First-principles data

With LAK on r2SCAN geometries, we obtain for a Ga atom (neighbours O at 1.82, 1.85 and 1.86 Å; nearest metal Zn at 3.05 Å; 3.14 Å from the defect) with the most spin in its sphere at an O vacancy (charge +1; the missing O was bonded to 2 In and 1 Ga; nearest metals In at 2.4 Å, In at 2.5 Å, Ga at 3.1 Å, Ga at 3.1 Å and In at 3.5 Å) in reduced-density amorphous InGaZnO4 (ρ = 5.24 g cm⁻³) (remark: not checked against measurements; a learned potential made the glass; the isotropic part lacks core polarization; this form is never the stable one in HSE06) an A_iso(⁶⁹Ga) of 1949 MHz, a ⁶⁹Ga principal HFCC (smallest in magnitude) of 1877 MHz, a ⁶⁹Ga hyperfine tensor eigenvalue of second-largest magnitude of 1880 MHz and a ⁶⁹Ga HFC tensor principal value of greatest magnitude of 2090 MHz.